the product complex of the gas-phase abstraction Cu(P(CH3)3)(acac) + O → Cu(P(CH2)(CH3)2)(acac) + OH, triplet; acac: acetylacetonate
functional: PBE0-D3(BJ)//ωB97X-D3(BJ)
remark: not checked against measurements
H_rel (298 K, separated reactants as zero): -203.9 kJ mol⁻¹

reactant complex of the gas-phase abstraction Ni(dmap)2 + CH3 → Ni(CH3N(CH3)CHCH(CH3)O)(dmap) + CH4, doublet; dmap: 1-dimethylamino-2-propoxide
functional: ωB97M-V//ωB97X-D3(BJ)
remark: not checked against measurements
H_rel (298 K, separated reactants as zero): -11.2 kJ mol⁻¹

reactant complex of the gas-phase protolysis Ir(EtCp)(CO)2 + HCOOH → Ir(HCOO)(CO)2 + EtCpH, singlet; EtCpH: 1-ethylcyclopentadiene
functional: PBE0-D3(BJ)//ωB97X-D3(BJ)
remark: not checked against measurements
H_rel (298 K, separated reactants as zero): -37.9 kJ mol⁻¹

exit-channel complex of the gas-phase ZrF₄ + TiCl₄ → ZrClF₃ + TiCl₃F ligand exchange, singlet spin state
functional: r2SCAN-D4//ωB97X-D3(BJ)
remark: not checked against measurements
H_rel (298 K, separated reactants as zero): -53.2 kJ mol⁻¹

the reactant complex of the gas-phase ligand exchange WH2Cl4 + AlH3 → WH3Cl3 + AlH2Cl, singlet
functional: r2SCAN-D4//ωB97X-D3(BJ)
remark: not checked against measurements
H_rel (298 K, separated reactants as zero): -113.5 kJ mol⁻¹

an intermediate of the gas-phase oxidative addition NbCp(CO)3 + SiH2Cl2 → NbH(SiHCl2)Cp(CO)3, singlet, with both the old and the new bonds
functional: ωB97M-V//ωB97X-D3(BJ)
remark: not checked against measurements
H_rel (298 K, separated reactants as zero): -98.4 kJ mol⁻¹

pre-reactive complex in the gas-phase reaction of RhCl₃ with (CH₃)₂NNH₂ forming Rh(CH₃N(CH₃)NH)Cl₂ and HCl, singlet spin state
functional: PBE0-D3(BJ)//ωB97X-D3(BJ)
remark: not checked against measurements; a ground state's spin is unsure
H_rel (298 K, separated reactants as zero): -189.2 kJ mol⁻¹

the product complex of the gas-phase reaction Ru(EtCp)(dmpd) + Si(NH2)4 → Ru(dmpd)(NH2) + Si(NH2)3(cyclo[C(CH2CH3)CHCHCHCH]), singlet; second reactant: a molecular model of an amino group; surface modeled: silicon nitride; dmpd: 2,4-dimethylpentadienyl
functional: r2SCAN-D4//ωB97X-D3(BJ)
remark: not checked against measurements
H_rel (298 K, separated reactants as zero): 140.4 kJ mol⁻¹

reactant complex for gas-phase oxidative addition of GeH₄ to NiCl₂ to give NiH(GeH₃)Cl₂, in the S = 1 spin state
functional: PBE0-D3(BJ)//ωB97X-D3(BJ)
remark: not checked against measurements
H_rel (298 K, separated reactants as zero): -30.7 kJ mol⁻¹

the reactant complex of the gas-phase protolysis Ga(C2H5)(CH3O)2 + CH3OH → Ga(CH3O)3 + C2H6, singlet
functional: r2SCAN-D4//ωB97X-D3(BJ)
remark: not checked against measurements
H_rel (298 K, separated reactants as zero): -68.7 kJ mol⁻¹

the product complex of the gas-phase reaction Ru(EtCp)(dmpd) + SiH(NH2)3 → RuH(EtCp) + Si(NH2)3(CH(C(CH2)(CH3))2), singlet; second reactant: a molecular model of a hydride on nitride; surface modeled: silicon nitride; dmpd: 2,4-dimethylpentadienyl
functional: ωB97M-V//ωB97X-D3(BJ)
remark: not checked against measurements
H_rel (298 K, separated reactants as zero): 1.9 kJ mol⁻¹

product complex of the gas-phase protolysis Pt(CH3)3Cp + HCOOH → Pt(HCOO)(CH3)3 + CpH, singlet spin state
functional: r2SCAN-D4//ωB97X-D3(BJ)
remark: not checked against measurements
H_rel (298 K, separated reactants as zero): -39.3 kJ mol⁻¹

reactant complex for gas-phase oxidative addition of CH₃CH₂I to RuCl₂(CO)₂ to give Ru(C₂H₅)Cl₂I(CO)₂, singlet spin state
functional: r2SCAN-D4//ωB97X-D3(BJ)
remark: not checked against measurements
H_rel (298 K, separated reactants as zero): -84.4 kJ mol⁻¹

product complex of the gas-phase protolysis Ta((CH3)3CN)(N(CH3)2)3 + (CH3)3CNH2 → Ta((CH3)3CNH)((CH3)3CN)(N(CH3)2)2 + HN(CH3)2, singlet spin state
functional: ωB97M-V//ωB97X-D3(BJ)
remark: not checked against measurements
H_rel (298 K, separated reactants as zero): -41.7 kJ mol⁻¹

the reactant complex of the gas-phase insertion IrCl(CO)3 + SiF2 → Ir(SiClF2)(CO)3, singlet
functional: ωB97M-V//ωB97X-D3(BJ)
remark: not checked against measurements
H_rel (298 K, separated reactants as zero): -76.9 kJ mol⁻¹

product complex of the gas-phase protonolysis PtF₆ + (CH₃)₂NNH₂ → Pt(CH₃N(CH₃)NH)F₅ + HF, in the S = 1 spin state
functional: ωB97M-V//ωB97X-D3(BJ)
remark: not checked against measurements; strong spin-orbit coupling is left out
H_rel (298 K, separated reactants as zero): -409.3 kJ mol⁻¹

product complex of the gas-phase protolysis Ir(Me-amd)(CO)2 + HCOOH → Ir(HCOO)(CO)2 + HMe-amd, singlet; HMe-amd: N,N'-dimethylacetamidine, Me-amd: N,N'-dimethylacetamidinate
functional: r2SCAN-D4//ωB97X-D3(BJ)
remark: not checked against measurements
H_rel (298 K, separated reactants as zero): -95.5 kJ mol⁻¹

precursor complex in the gas-phase ligand metathesis of Ru(CH₃)F₄ with Al(CH₃)₃ giving Ru(CH₃)₂F₃ and Al(CH₃)₂F, on the quartet potential energy surface
functional: ωB97M-V//ωB97X-D3(BJ)
remark: not checked against measurements
H_rel (298 K, separated reactants as zero): -119.9 kJ mol⁻¹

reactant complex of the gas-phase ligand exchange AlH(CH3)2 + Si(CH3)3(N(CH3)2) → Al(N(CH3)2)(CH3)2 + SiH(CH3)3, singlet spin state
functional: PW6B95-D3(BJ)//ωB97X-D3(BJ)
remark: not checked against measurements
H_rel (298 K, separated reactants as zero): -109.8 kJ mol⁻¹

an intermediate of the gas-phase insertion MoBr4 + SiF2 → Mo(SiBrF2)Br3, triplet, with both the old and the new bonds
functional: r2SCAN-D4//ωB97X-D3(BJ)
remark: not checked against measurements
H_rel (298 K, separated reactants as zero): -78.3 kJ mol⁻¹

product complex of the gas-phase oxygen transfer Rh(acac)(cod) + N2O → RhO(acac)(cod) + N2, singlet; acac: acetylacetonate, cod: 1,5-cyclooctadiene
functional: PW6B95-D3(BJ)//ωB97X-D3(BJ)
remark: not checked against measurements; spin-contaminated
H_rel (298 K, separated reactants as zero): 56.0 kJ mol⁻¹

the product complex of the gas-phase protolysis Rh(CH2CHCH2)3 + CH3CH2OH → Rh(CH2CHCH2)2(CH3CH2O) + CH3CHCH2, singlet
functional: PW6B95-D3(BJ)//ωB97X-D3(BJ)
remark: not checked against measurements
H_rel (298 K, separated reactants as zero): -6.7 kJ mol⁻¹

reactant complex of the gas-phase ligand exchange Cu(acac)2 + Al(C2H5)3 → Cu(C2H5)(acac) + Al(C2H5)2(acac), doublet; acac: acetylacetonate
functional: PBE0-D3(BJ)//ωB97X-D3(BJ)
remark: not checked against measurements
H_rel (298 K, separated reactants as zero): -93.5 kJ mol⁻¹

exit-channel complex of the gas-phase Hf(C₂H₅)Cl₃ + Zn(C₂H₅)₂ → Hf(C₂H₅)₂Cl₂ + Zn(C₂H₅)Cl ligand exchange, singlet spin state
functional: PBE0-D3(BJ)//ωB97X-D3(BJ)
remark: not checked against measurements
H_rel (298 K, separated reactants as zero): -37.3 kJ mol⁻¹